DFT results

We ran RPBE on the (010) ZrCoZn surface (Cmcm, No. 63) (slab: large) and found that its energy of adsorption of OH (GGA-RPBE) is -1.45 eV.
We ran DFT (r2SCAN) on Sm2RhGe3 (Fmmm, No. 69) and found that its minimum swap energy ΔE_swap over pairs of unlike atoms is 0.94 eV.
When RbV3O8 (P21/m) is calculated with DFT (r2SCAN), the mean atomic volume is 13.8 A^3/atom.
When an interstitial Cu atom (Cu_i) in ordered Sn0.5Ge0.5O2 (Cmmm, No. 65) is calculated with the study of a defect (r²SCAN, against HSE06's band edges), the mid-gap defect formation energy in the most favourable chemical-potential limit is 1.36 eV and the formation energy of the interstitial with the Fermi level at midgap, referenced to the pure element is 1.36 eV.